Calculated properties

formula	symmetry	theory	result
La$_2$CoN$_2$	I4/mmm, no. 139	DFT (r2SCAN)	number of electrons in occupied 5d states per La atom 1.7; band center ε_5d − E$_F$ of occupied La states -2.87 eV; number of electrons in occupied 4f states per La atom 0.2; band center ε_4f − E$_F$ of occupied La states -2.53 eV; number of electrons in occupied 3d states per Co atom 7.5; band center ε_3d − E$_F$ of occupied Co states -2.65 eV
La$_3$Au$_4$Zn$_2$	Amm2, no. 38	DFT (r2SCAN)	number of electrons in occupied 5d states per La atom 2.4; band center ε_5d − E$_F$ of occupied La states -2.57 eV; number of electrons in occupied 4f states per La atom 0.2; band center ε_4f − E$_F$ of occupied La states -2.17 eV; number of electrons in occupied 5d states per Au atom 9.6; band center ε_5d − E$_F$ of occupied Au states -5.02 eV
Au14InGe	Amm2	DFT (r2SCAN)	number of electrons in occupied 5d states per Au atom 9.7; band center ε_5d − E$_F$ of occupied Au states -4.35 eV; number of electrons in occupied 5s states per In atom 1.3; band center ε_5s − E$_F$ of occupied In states -6.18 eV; number of electrons in occupied 5p states per In atom 2.3; band center ε_5p − E$_F$ of occupied In states -4.66 eV
TlMg2In2Cl7	C2/m	r2SCAN+rVV10	number of electrons in occupied 6s states per Tl atom 2.0; VBM-referenced center of mass of the occupied Tl 6s partial DOS -3.57 eV; number of electrons in occupied 6p states per Tl atom 0.7; number of electrons in occupied 5s states per In atom 1.9; VBM-referenced center of mass of the occupied In 5s partial DOS -1.81 eV; number of electrons in occupied 5p states per In atom 0.7
YPd3Ge2	C2/m	DFT (r2SCAN)	number of electrons in occupied 4p states per Ge atom 2.9; band center ε_4p − E$_F$ of occupied Ge states -3.54 eV
LaHfCo6B4	Pmmm	DFT (r2SCAN)	number of electrons in occupied 3d states per Co atom 7.8; band center ε_3d − E$_F$ of occupied Co states -2.39 eV; number of electrons in occupied 2p states per B atom 2.6; band center ε_2p − E$_F$ of occupied B states -4.15 eV
TlCoScF$_6$	C2/m, no. 12	r2SCAN+U	number of electrons in occupied 3d states per Sc atom 1.0; VBM-referenced center of mass of the occupied Sc 3d partial DOS -4.86 eV; number of electrons in occupied 2p states per F atom 5.6; VBM-referenced center of mass of the occupied F 2p partial DOS -4.12 eV
SrCo$_4$Ga$_8$	I4/mmm, no. 139	DFT (r2SCAN)	number of electrons in occupied 3d states per Co atom 7.8; band center ε_3d − E$_F$ of occupied Co states -2.45 eV; number of electrons in occupied 4s states per Ga atom 1.1; band center ε_4s − E$_F$ of occupied Ga states -6.91 eV; number of electrons in occupied 4p states per Ga atom 2.3; band center ε_4p − E$_F$ of occupied Ga states -4.16 eV
YMn₆Al₆	Imm2	DFT (r2SCAN)	number of electrons in occupied 4d states per Y atom 2.4; band center ε_4d − E$_F$ of occupied Y states -2.34 eV; number of electrons in occupied 3d states per Mn atom 5.7; band center ε_3d − E$_F$ of occupied Mn states -2.79 eV; number of electrons in occupied 3p states per Al atom 2.4; band center ε_3p − E$_F$ of occupied Al states -3.27 eV
Zr$_2$Ru$_5$B$_2$Sb	P4/mbm, no. 127	DFT (r2SCAN)	number of electrons in occupied 4d states per Zr atom 2.8; band center ε_4d − E$_F$ of occupied Zr states -2.71 eV; number of electrons in occupied 4d states per Ru atom 7.4; band center ε_4d − E$_F$ of occupied Ru states -2.70 eV; number of electrons in occupied 2p states per B atom 2.4; band center ε_2p − E$_F$ of occupied B states -4.10 eV
Ba3SrAu	Cm	DFT (r2SCAN)	number of electrons in occupied 5p states per Ba atom 6.0; band center ε_5p − E$_F$ of occupied Ba states -14.62 eV; number of electrons in occupied 5d states per Au atom 9.9; band center ε_5d − E$_F$ of occupied Au states -4.62 eV
TiNiRhPd	Pmmm, no. 47	DFT (r2SCAN)	number of electrons in occupied 3d states per Ti atom 2.8; band center ε_3d − E$_F$ of occupied Ti states -2.64 eV; number of electrons in occupied 3d states per Ni atom 8.8; band center ε_3d − E$_F$ of occupied Ni states -1.88 eV; number of electrons in occupied 4d states per Rh atom 8.4; band center ε_4d − E$_F$ of occupied Rh states -2.86 eV
Nb$_2$Ni$_2$In	P4$_2$/mnm, no. 136	DFT (r2SCAN)	number of electrons in occupied 4d states per Nb atom 4.4; band center ε_4d − E$_F$ of occupied Nb states -2.56 eV; number of electrons in occupied 3d states per Ni atom 8.7; band center ε_3d − E$_F$ of occupied Ni states -2.52 eV; number of electrons in occupied 5s states per In atom 1.0; band center ε_5s − E$_F$ of occupied In states -6.84 eV
Rb$_2$KMn$_3$Br$_9$	R-3m, no. 166	r2SCAN+U+rVV10	number of electrons in occupied 4p states per Br atom 5.7; VBM-referenced center of mass of the occupied Br 4p partial DOS -1.91 eV
HfGe(BO$_3$)$_2$	R-3, no. 148	DFT (r2SCAN)	number of electrons in occupied 4s states per Ge atom 1.9; VBM-referenced center of mass of the occupied Ge 4s partial DOS -4.91 eV; number of electrons in occupied 4p states per Ge atom 1.0; VBM-referenced center of mass of the occupied Ge 4p partial DOS -4.26 eV; number of electrons in occupied 5d states per Hf atom 1.6; VBM-referenced center of mass of the occupied Hf 5d partial DOS -4.71 eV
LaYH$_2$Cl$_4$	P-6m2, no. 187	r2SCAN+rVV10	number of electrons in occupied 5d states per La atom 1.8; number of electrons in occupied 4f states per La atom 0.2; VBM-referenced center of mass of the occupied La 4f partial DOS -1.36 eV; number of electrons in occupied 4d states per Y atom 1.7; number of electrons in occupied 1s states per H atom 1.1; VBM-referenced center of mass of the occupied H 1s partial DOS -1.40 eV
K3CePu2Se6	C2/m	r2SCAN+rVV10	number of electrons in occupied 5f states per Pu atom 5.3; VBM-referenced center of mass of the occupied Pu 5f partial DOS -1.13 eV; number of electrons in occupied 4p states per Se atom 4.7; VBM-referenced center of mass of the occupied Se 4p partial DOS -2.77 eV
Ta$_5$VW$_4$	P4/mmm, no. 123	DFT (r2SCAN)	number of electrons in occupied 5d states per Ta atom 4.0; band center ε_5d − E$_F$ of occupied Ta states -2.13 eV; number of electrons in occupied 3d states per V atom 3.8; band center ε_3d − E$_F$ of occupied V states -1.57 eV; number of electrons in occupied 5d states per W atom 5.0; band center ε_5d − E$_F$ of occupied W states -2.06 eV
Cs3Ac2NpSe6	C2/m	r2SCAN+rVV10	number of electrons in occupied 5p states per Cs atom 6.0; VBM-referenced center of mass of the occupied Cs 5p partial DOS -9.03 eV; number of electrons in occupied 6d states per Ac atom 1.8; number of electrons in occupied 5f states per Ac atom 0.4; VBM-referenced center of mass of the occupied Ac 5f partial DOS -2.13 eV; number of electrons in occupied 6d states per Np atom 1.8
K3AgMo2O8	P-3m1	DFT (r2SCAN)	number of electrons in occupied 2p states per O atom 4.8; VBM-referenced center of mass of the occupied O 2p partial DOS -2.78 eV
Ti3TaN2	Cmcm	DFT (r2SCAN)	number of electrons in occupied 3d states per Ti atom 2.8; band center ε_3d − E$_F$ of occupied Ti states -2.28 eV; number of electrons in occupied 5d states per Ta atom 3.7; band center ε_5d − E$_F$ of occupied Ta states -2.89 eV; number of electrons in occupied 2p states per N atom 4.1; band center ε_2p − E$_F$ of occupied N states -5.84 eV
ScTiAs	I4/mmm, no. 139	DFT (r2SCAN)	number of electrons in occupied 4p states per As atom 4.0; band center ε_4p − E$_F$ of occupied As states -3.80 eV
Sc6GaP2S3	C2/m	DFT (r2SCAN)	number of electrons in occupied 3p states per P atom 4.1; band center ε_3p − E$_F$ of occupied P states -3.40 eV; number of electrons in occupied 3p states per S atom 4.8; band center ε_3p − E$_F$ of occupied S states -5.07 eV
FeRh$_4$Pt	P4/mmm, no. 123	DFT (r2SCAN)	number of electrons in occupied 3d states per Fe atom 6.5; band center ε_3d − E$_F$ of occupied Fe states -3.65 eV; number of electrons in occupied 4d states per Rh atom 8.2; band center ε_4d − E$_F$ of occupied Rh states -2.97 eV; number of electrons in occupied 5d states per Pt atom 8.8; band center ε_5d − E$_F$ of occupied Pt states -3.88 eV